First-principles data

Q: What does DFT (r2SCAN) give for Al4Pt3MgSr2 [P-4m2, No. 115]?
A: The cell volume per atom is 20 Å^3/atom.

Task: estimate the r2SCAN+rVV10 result for CsLiSiP2 [C2/m].
Answer: cell volume per atom 24 Å^3/atom